Simulation summary

When Sn3GeS4 (R3m) is calculated with DFT-PBEsol, the elastic stiffness constant C44 is 35.94 GPa, the Poisson's ratio from the Hill-averaged bulk and shear moduli is 0.325, the speed of sound (longitudinal, polycrystalline) is 3.787 km s⁻¹, the transverse acoustic velocity vT in polycrystalline form is 1.929 km s⁻¹ and the Debye temperature derived from elastic moduli is 225.4 K. We ran DFT-PBEsol on Ga3Al3As2Sb4 (P3m1) and found that its elastic stiffness constant C44 is 24.60 GPa, its Poisson's ratio from the Hill-averaged bulk and shear moduli is 0.273, its calculated Vickers hardness (empirical relation) is 4.513 GPa, its speed of sound (longitudinal, polycrystalline) is 4.492 km s⁻¹, its transverse acoustic velocity vT in polycrystalline form is 2.509 km s⁻¹ and its Debye temperature derived from elastic moduli is 277.1 K.